RPBE on rescaled r²SCAN geometries run on Ir (Fm-3m), N-O pair (interstitial N and O off-centre on a vacant Ir site), 108-site supercell, 5.10 Å apart, sharing no host neighbours, N beside 4 Ir, O beside 3 Ir (remark: not checked against measurements; may include binding to the vacancy beside O; the interaction reaches far, so further shells and periodic images may matter) finished: binding energy (positive if they attract) = 0.215 eV
r2SCAN run on Al (aluminium) (No. 225), O-O pair (interstitial O), 108-site supercell, O–O distance 3.35 Å, no shared host neighbors, each O coordinated by 4 Al (remark: not checked against measurements; may not be converged with the k-mesh) finished: binding energy (positive if they attract) = 0.032 eV
r²SCAN+rVV10 run on one Na atom on suspended single-layer 1H-MoTe₂ containing one Mo vacancy (remark: this method missed its lab check) finished: binding energy (at its deepest site, against the free atom, positive if bound) = 2.08 eV, energy relative to the free atom (at the transition state for passing through) = -0.63 eV, energy relative to bulk Na (at its deepest site) = -0.95 eV, energy relative to bulk Na (at the transition state for passing through) = 0.50 eV, energy relative to an adatom on the pristine sheet (at its deepest site) = -0.97 eV, energy relative to an adatom on the pristine sheet (at the transition state for passing through) = 0.48 eV
r²SCAN+rVV10 run on single K atom on freestanding 1H-MoS₂ monolayer with an S divacancy formed by removing the top and bottom S atoms of one column (remark: this method missed its lab check) finished: binding energy (at its deepest site, against the free atom, positive if bound) = 2.97 eV, energy relative to the free atom (at the transition state for passing through) = 4.82 eV, energy relative to bulk K (at its deepest site) = -2.05 eV, energy relative to bulk K (at the transition state for passing through) = 5.74 eV, energy relative to an adatom on the pristine sheet (at its deepest site) = -1.03 eV, energy relative to an adatom on the pristine sheet (at the transition state for passing through) = 6.76 eV